Calculated properties

formula & space group & system & lab value & functional & result \\
\hline
orthorhombic PdCaSr & Pnma & wavelength: 633, thickness: 10 & - & PBE, from the optical spectrum & plasma energy of the free electrons 2.61 eV \\
tetragonal Al$_{3}$AuRu$_{2}$ & P4/mmm & - & - & DFT-r2SCAN & width of the hyperbolic range of photon energy 0.00 eV; chroma C* 5; lightness L* 73; redness a* -4; yellowness b* 3; least plasma energy over polarisations 4.26 eV \\
rhombohedral AgK$_{3}$Br$_{4}$ & R3m & - & - & r2SCAN+rVV10 & formation energy -1.55 eV per atom \\
hexagonal SrO & P6$_{3}$/mmc & - & SrO (phase not stated): smallest direct gap = 5.79 eV (2 K, at X) & DFT-HSE06 & calculated least direct gap 5.09 eV \\
BaHfS3 & P63/mmc & - & - & DFT-r2SCAN & volume 25.5 Å³ per atom \\
Hg5SbTe4 & I-4m2 & - & - & r2SCAN+rVV10 & density 7.90 g/cm³; energy above competing phases 57 meV/atom; cohesive energy 1.70 eV/atom; states at Fermi level 0.22 per eV per atom \\
monoclinic FePSe & P2$_{1}$/c & - & - & DFT-HSE06 & calculated band gap 2.08 eV \\
orthorhombic CaRa$_{2}$Cl$_{6}$ & Immm & - & - & DFT-HSE06 & calculated band gap 6.29 eV \\
orthorhombic RbTe & Pbam & - & - & DFT-HSE06 & calculated band gap 1.61 eV \\
tetragonal Sr$_{2}$GeO$_{4}$ & I4/mmm & - & - & a calculation of effective masses (r2SCAN on HSE06's structure, without spin-orbit coupling) & hole mass in the lightest direction 1.00 mₑ; hole mass in the heaviest direction 2.83 mₑ; holes' distance to the next band at their edge 0.12 eV; electrons' least distance to the next band, among the states near their edge 2.07 eV; holes' least distance to the next band, among the states near their edge 0.04 eV \\
double perovskite TaScSr$_{2}$O$_{6}$ & P2$_{1}$/c & - & - & DFT-PBEsol & calculated band gap 3.53 eV \\
hexagonal ZnTh$_{2}$Si$_{3}$ & P-6m2 & - & - & DFT-r2SCAN & formation energy -0.66 eV per atom \\
Si(PO4)(OH) & C2/c & - & - & DFT-HSE06 & calculated least direct gap 7.91 eV \\
trigonal Sn$_{2}$BaSb$_{2}$ & P-3m1 & - & - & r2SCAN+rVV10 & formation energy -0.48 eV per atom \\
tetragonal Cu$_{3}$YLu$_{4}$Li$_{2}$ & P4/mmm & - & - & DFT-r2SCAN & formation energy -0.09 eV per atom \\
triclinic LiAsP$_{2}$O$_{7}$ & P1 & spin-unpolarized & - & DFT-r2SCAN & volume 11.9 Å³ per atom \\
monoclinic SiICl & C2/m & - & - & r2SCAN+rVV10 & density 3.24 g/cm³; energy above competing phases 66 meV/atom; cohesive energy 3.26 eV/atom \\
monoclinic Nb$_{5}$N$_{7}$ & C2/m & - & - & DFT-r2SCAN & volume 11.6 Å³ per atom \\
monoclinic LaBa$_{2}$I$_{2}$Br$_{5}$ & P2$_{1}$/m & - & - & a learned potential, harmonic, on a structure that the potential relaxed and DFT didn't & lowest optical phonon at Γ (negative if imaginary) by a learned potential 22 cm⁻¹; highest phonon at Γ without the LO shift by a learned potential 172 cm⁻¹; lowest phonon among the waves that double the cell (negative if imaginary) by a learned potential -30 cm⁻¹; most imaginary phonon (negative, or 0 if there is none) by a learned potential -30 cm⁻¹; top of the phonon spectrum by a learned potential 179 cm⁻¹ \\
tetragonal Rh$_{2}$MgBaH$_{4}$ & P4/mmm & - & - & r2SCAN+rVV10 & calculated band gap 0.00 eV \\
orthorhombic NiYSi & Pnma & - & - & DFT-r2SCAN & formation energy -0.83 eV per atom \\
Na4BaO3 & R-3m & - & - & the Bethe-Salpeter equation (on r2SCAN's bands) & binding energy of the lowest singlet exciton by the Bethe-Salpeter equation 0.773 eV; height of the first bright exciton above the lowest singlet 0.000 meV; separation of the lowest singlet from the first that isn't dark 0.000 meV; total oscillator strength of the first bright exciton 1.59 per nm³; best-polarised oscillator strength of the first bright exciton 2.4 per nm³; height of the lowest singlet exciton above the lowest triplet 155.7 meV \\
Sr3Al2O5Te & P213 & - & - & DFT-r2SCAN & volume 19.3 Å³ per atom \\
cubic TlTi$_{3}$N & Pm-3m & - & - & DFT-r2SCAN & density 8.07 g/cm³; energy above competing phases 38 meV/atom; cohesive energy 5.05 eV/atom; states at Fermi level 0.43 per eV per atom \\